Simulation summary

With r2SCAN + defect scattering theory, we obtain for interstitial carbon in trigonal Pt₂Al₃ [P-3m1, no. 164] (remark: not checked against measurements) an average residual resistivity per at.% over crystal directions, dilute limit of 46.2 μΩ cm per at.%, a Δρ0,a/c in the dilute limit of 32.2 μΩ cm per at.% and a Δρ0,c per at.% in the dilute limit of 74.2 μΩ cm per at.%.

With rev-vdW-DF2, we obtain for SiH₃ on Si-terminated CoSi₂(111) with 3.6 preadsorbed CO per nm² (simulation cell of 1.12 nm² in the surface plane) an adsorbate net charge from Bader charge analysis of 0.08 e, a work-function difference between the surface with and without the adsorbate of -0.02 eV and a top harmonic vibrational frequency of the adsorbed species of 2096 cm-1.

Calculations on In on C's site in 4H-SiC [P63mc] (on the 2b site with 4 Si neighbours at a mean 1.88 Å) with G0W0 from r2SCAN + r2SCAN relaxation energies (remark: the host's gap may be too narrow; not converged with the cell's size; not checked against measurements) yield an acceptor level (0/-) above Ev of 2.23 eV.

Calculations on wurtzite GaN alloyed with Sc at 16.7% of the cation sites ((0001) film, εxx = εyy = -1%, single SQS cell (Ga₄₀Sc₈N₄₈)) with r2SCAN+rVV10 (remark: this method missed its lab check) yield an ε∞,⊥ of 5.54 and an out-of-plane optical dielectric constant (parallel to c) of 5.74.